{"compound": "Ir(acac)(CO)2 adsorbed on Ir(111) precovered with 11.2 Al per nm²", "system": "1.61 nm² cell, acac: acetylacetonate", "method": "r2SCAN+rVV10//rev-vdW-DF2", "remark": "the same calculation in rev-vdW-DF2 missed its lab check on clean surfaces; the surface itself rearranges; a bond is so stretched that an adsorbate may be little more than its pieces; the layer rearranges into a higher form than its reference, and a lower one may exist; it may split as it lands; the search may have missed a lower arrangement of the layer; it binds differently on the clean surface", "change in adsorption energy relative to the clean surface (positive = weaker binding) [eV]": -0.87}
{"compound": "amorphous mixed oxide of indium, gallium and zinc in the atomic proportions 4:1:1", "system": "Ga atom (with a share of the trapped electrons; neighbours O at 1.86, 1.86 and 1.92 Å; nearest metal In at 2.61 Å; 2.62 Å from the defect) at an O vacancy holding one H (charge -1; as H on metal; the missing O was bonded to 3 In and 1 Ga; nearest metals In at 2.2 Å, In at 2.2 Å, Ga at 2.6 Å, In at 2.9 Å and In at 3.0 Å)", "method": "LAK on r2SCAN geometries", "remark": "such values missed their lab check; a learned potential made the glass; metals trap two of the electrons, and in HSE06 such forms are almost never as stable as charge +1; includes a lasting rearrangement of the glass", "⁷¹Ga C_Q [MHz]": -21.4, "ηQ": 0.54}